Q: What does HSE06 give for an O vacancy near the interface of SiO2 on Si(110) (0.2 Å into the amorphous SiO2 from interface 1, at a site bonded to 2 Si) (remark: one site in one model; shallow levels aren't counted)?
A: The charge state stable for all Fermi levels in the Si band gap is 0.00 e.

Q: What does TASK give for missing O atom near the interface of a Si4O5N2 film on Si(001) (0.3 Å into the amorphous Si4O5N2 from interface 1, at a site bonded to 2 Si) (remark: one site in one model; shallow levels aren't counted)?
A: The charge state stable for all Fermi levels in the Si band gap is 0.00 e.

Task: estimate the HSE06 result for a Si dangling bond (backed by two Si and one O) with added H near the interface of HfO2 on Si(001) (0.6 Å into the Si from interface 2, the lower (001) face of Si against HfO2) (remark: one site in one model; shallow levels aren't counted; a lower structure may be missing).
Answer: charge state stable for all Fermi levels in the Si band gap 0.00 e

Q: What does HISS give for missing N atom near the interface of a Si2N2O film on Si(001) (0.4 Å into the Si from interface 2, at a site bonded to 3 Si) (remark: one site in one model; shallow levels aren't counted)?
A: The charge state stable for all Fermi levels in the Si band gap is 1 e.

Q: What does TASK give for an N dangling bond (backed by two Si) near the interface of Si3N4 on Si(001) (0.1 Å into the amorphous Si3N4 from interface 2) (remark: one site in one model; shallow levels aren't counted)?
A: The charge state stable for all Fermi levels in the Si band gap is -1 e.

Task: estimate the r²SCAN result for a Si dangling bond (backed by two Si and one O) with added F near the interface of HfO2/nitrided SiO2 on Si(001) (0.4 Å into the Si from interface 1, the upper (001) face of Si against SiO2) (remark: one site in one model; shallow levels aren't counted; a lower structure may be missing).
Answer: charge state stable for all Fermi levels in the Si band gap 0.00 e